Computed values

V (space group #229), +0.5% biaxial strain in the (001) plane
functional: PET-MAD-S 1.6 (machine-learned potential)
E_strained − E_unstrained: 0.359 meV per atom
mean in-plane stress (negative in compression): 0.872 GPa